Computed values

AlBC38N2Si38 (space group Pm, No. 6) / r2SCAN / formation energy -0.32 eV per atom
BiLiO2 (space group C2/c, No. 15) / HSE06 / calculated band gap 3.42 eV
P9Se7Zr8 (space group P4mm, No. 99) / r2SCAN+rVV10 / density 5.95 g/cm³ / energy above competing phases 21 meV/atom / cohesive energy 5.40 eV/atom / states at Fermi level 0.28 per eV per atom
AcPbPt2 (space group Imma, No. 74) / r2SCAN+rVV10 / calculated band gap 0.00 eV
Y2O2(SeO3) (space group P21/m) / r2SCAN+rVV10 / volume 14.9 Å³ per atom
⅔ CH3 + ⅓ H on Ge(111) at +2.5% strain / PBEsol / grafting energy 0.304 eV per site
RhIrGa2 (space group Fm-3m) / r2SCAN / density 13.16 g/cm³ / energy above competing phases -1 meV/atom / cohesive energy 5.15 eV/atom / states at Fermi level 0.39 per eV per atom
Ga2MgNi (space group Cmcm, No. 63) / r2SCAN / magnetic moment 0.00 μB per atom
Ag5Ba (space group P6/mmm, No. 191) / PBE / density 8.01 g/cm³ / energy above competing phases -19 meV/atom / cohesive energy 2.60 eV/atom / states at Fermi level 0.58 per eV per atom
Mg2Pd6Pr3 (space group Im-3m, No. 229) / r2SCAN / volume 21.0 Å³ per atom
CsHSeSi (space group P21/m, No. 11) / r2SCAN+rVV10 / magnetic moment 0.00 μB per atom
RbPbF3 (space group Pnma) / LDA / formation energy -2.63 eV per atom